Computed values

Task: estimate the PBEsol result for Te1 Zn1 (No. 216) (under biaxial strain of +2% in the (001) plane).
Answer: density 5.655 g/cm³, mean distance to the nearest neighbour 2.641 Å, shortest distance from Te to its first shell of neighbours 2.641 Å, longest distance from Te to its first shell of neighbours 2.641 Å and strain normal to the (001) plane -2.329 %
Experiment gives unstrained Te1 Zn1 (zincblende, F-43m) a density of 5.65 g/cm³ (300 K).

Q: What does rev-vdW-DF2 give for S2 Sn1 Zn1 (No. 160)?
A: The density is 4.159 g/cm³, the mean distance to the nearest neighbour is 2.438 Å, the lattice constant a is 3.838 Å and the mean distance from the S site to its 3 nearest neighbours is 2.438 Å.

Q: What does PBEsol give for C1 Mg2 Na2 O1 (No. 160)?
A: The density is 2.208 g/cm³, the mean distance to the nearest neighbour is 2.330 Å, the lattice constant a is 3.804 Å, the lattice constant c is 22.07 Å and the mean distance from the Na site to its first shell of neighbours is 2.574 Å.

Task: estimate the PBEsol result for Co3 Ge2 Si1 Ta3 (No. 174).
Answer: density 12.20 g/cm³, mean distance to the nearest neighbour 2.425 Å, lattice constant a 6.196 Å, lattice constant c 3.657 Å and mean distance from the Ta site to its 15 nearest neighbours 2.867 Å

Task: estimate the PBEsol result for NaLiGe2 (Imm2).
Answer: density 2.829 g/cm³, mean distance to the nearest neighbour 2.566 Å, lattice constant a 4.595 Å, lattice constant b 7.040 Å, lattice constant c 6.357 Å and mean distance from the Ge site to its first shell of neighbours 2.262 Å

Task: estimate the PBEsol result for Ir2 Pd1 Pt1 Si4 (No. 6).
Answer: density 11.46 g/cm³, mean distance to the nearest neighbour 2.407 Å, lattice constant a 5.419 Å, lattice constant b 3.535 Å, lattice constant c 6.040 Å and β of the conventional cell 90.62 °

Task: estimate the PBEsol result for L12 TiNi3.
Answer: density 8.257 g/cm³, mean distance to the nearest neighbour 2.516 Å, lattice constant a 3.558 Å and mean distance from the Ti site to its 12 nearest neighbours 2.516 Å

Q: What does PBE give for ordered SrZr0.5Ti0.5O3 (No. 99)?
A: The density is 5.032 g/cm³, the mean distance to the nearest neighbour is 2.118 Å, the lattice constant a is 4.047 Å, the lattice constant c is 8.268 Å and the mean distance from the Sr site to its 4 nearest neighbours is 2.672 Å.

Q: What does PBEsol give for HfZr3Se8 (C2/c)?
A: The density is 6.490 g/cm³, the mean distance to the nearest neighbour is 2.627 Å, the lattice constant a is 8.041 Å, the lattice constant b is 26.50 Å, the lattice constant c is 6.570 Å and the β of the conventional cell is 127.6 °.

Task: estimate the PBEsol result for thiospinel ZnCo2S4.
Answer: density 4.858 g/cm³, mean distance to the nearest neighbour 2.242 Å, lattice constant a 9.479 Å and mean distance from the Zn site to its 4 nearest neighbours 2.312 Å

Task: estimate the r²SCAN result for Zn (No. 220) (remark: doubtful).
Answer: density 7.106 g/cm³
As measured, Zn (hexagonal, P63/mmc) has a density of 7.133 g/cm³ (293 K).

Task: estimate the PBEsol result for ordered In0.6Al0.4N (No. 119).
Answer: density 5.853 g/cm³, mean distance to the nearest neighbour 2.034 Å, lattice constant a 3.352 Å, lattice constant c 23.65 Å and mean distance from the N site to its 4 nearest neighbours 2.057 Å

Q: What does PBE give for In4AlN4As (Imm2)?
A: The density is 6.058 g/cm³, the mean distance to the nearest neighbour is 2.172 Å, the lattice constant a is 3.595 Å, the lattice constant b is 3.612 Å, the lattice constant c is 26.06 Å and the mean distance from the N site to its 4 nearest neighbours is 2.147 Å.

Task: estimate the PBEsol result for Bi1 Ga1 O6 Pb2 (No. 123).
Answer: density 9.721 g/cm³, mean distance to the nearest neighbour 2.138 Å, lattice constant a 4.077 Å, lattice constant c 8.108 Å and mean distance from the Bi site to its 6 nearest neighbours 2.060 Å

Q: What does PBEsol give for Mg1 O8 Zr4 (No. 166)?
A: The density is 4.810 g/cm³, the mean distance to the nearest neighbour is 2.132 Å, the lattice constant a is 6.433 Å, the lattice constant c is 14.95 Å and the mean distance from the Zr site to its 6 nearest neighbours is 2.143 Å.

Task: estimate the PBEsol result for Co1 Cu1 Fe5 Pt1 (No. 123).
Answer: density 10.55 g/cm³, mean distance to the nearest neighbour 2.501 Å, lattice constant a 3.591 Å, lattice constant c 7.279 Å and mean distance from the Cu site to its 12 nearest neighbours 2.505 Å